HSE06 gives the complex formed by interstitial hydrogen and a substitutional gold dopant in Si (silicon) (charge -1, spin 1/2, about C1 symmetry, nucleus: Au with 1 H at 1.62 Å and 4 Si at 2.39 to 2.45 Å, part of the defect, 2.45 Å from the atom with the most spin) (remark: transition-metal guests' couplings missed their lab check; the orbital term is left out, and may be large) a principal ¹⁹⁷Au hyperfine value (smallest in size) of 11.7 MHz, a principal ¹⁹⁷Au hyperfine value (middle in size) of -41.9 MHz, a principal ¹⁹⁷Au hyperfine value (largest in size) of -49.6 MHz and a core-polarization part of the isotropic ¹⁹⁷Au hyperfine coupling of -3.98 MHz.
HSE06 predicts that interstitial gold in baddeleyite-type hafnium oxide (charge +2, spin 1/2, about Ci symmetry, nucleus: Au with 4 O at 2.09 to 2.10 Å and 2 Hf at 2.61 Å, part of the defect and with the most spin) (remark: transition-metal guests' couplings missed their lab check; this charge is never the stable one; the orbital term is left out, and may be large) has a principal ¹⁹⁷Au hyperfine value (smallest in size) of -216 MHz, a principal ¹⁹⁷Au hyperfine value (middle in size) of -218 MHz, a principal ¹⁹⁷Au hyperfine value (largest in size) of -283 MHz and a core-polarization part of the isotropic ¹⁹⁷Au hyperfine coupling of -87.8 MHz.